HSE06 ΔSCF on r2SCAN+rVV10 geometries gives a C atom (in C5H5MgO3; bonded to H and 2 C; C-C 1.34 to 1.47 Å) of the adsorbed product of the step O-Mg(C5H5)* + O3 → O-Mg(C5H5O3)* (earlier: MgCp2 binds at O-H and loses Cp as CpH) on (101) surface of α-cristobalite SiO₂ with a single-silanol density of 4.9 nm⁻² (coverage 0.61 per nm²) (remark: its lab check passed, but had no case like this; the product may have lower forms) a C 1s core-level binding energy (CLBE, from the surface's pre-adsorption vacuum level, aligned to one measured peak) of 289.54 eV.